First-principles data

Calculations on Si: the Si(001) surface with 2 Sn and 2 H added, structure 0763d7 with PBEsol yield an energy change from the start of -1.96 eV.
With PBEsol, we obtain for HfO2: polar orthorhombic HfO2 with 2 O, 1 Zr and 2 H added, and 1 Hf removed, in charge state +2, structure fbf60f an energy change from the start of -0.93 eV.